{"compound": "cyclo-C(CH3)CH2CH2CH2CH2 adsorbed on Ru(0001)", "method": "r2SCAN+rVV10//rev-vdW-DF2", "remark": "the same calculation in rev-vdW-DF2 missed its lab check", "E_form using CH4 gas and H2 gas as references [eV]": 4.18}
{"compound": "regular O atom (as a self-trapping site) near the interface of SiO2 on Si3N4", "system": "at a depth of 1.7 Å in amorphous SiO2 from interface 2, 2-fold coordinated by Si", "method": "HISS", "remark": "one site in one model; shallow levels aren't counted", "stable defect charge from VBM to CBM of amorphous Si3N4 [e]": 0.00}
{"compound": "individual C atom on the (110) surface of Mo", "method": "GGA-PBEsol", "remark": "not checked against measurements", "adsorption energy relative to the free atom (negative = bound) [eV]": -8.480}
{"compound": "freestanding Hf0.5Zr0.5O2 membrane with (-101) faces and 8 cation layers, derived from the monoclinic P21/c polymorph", "system": "clean slab, Hf planes alternating with Zr planes, in-plane lattice optimized, areas referred to the as-cut slab", "method": "r2SCAN+rVV10", "remark": "not checked against measurements", "surface formation energy (mean of both faces) [J/m2]": 1.68, "ΔE vs. bulk monoclinic (P21/c) [meV per cation]": 460.0, "magnitude of the vacuum potential step across the slab [eV]": 0.00}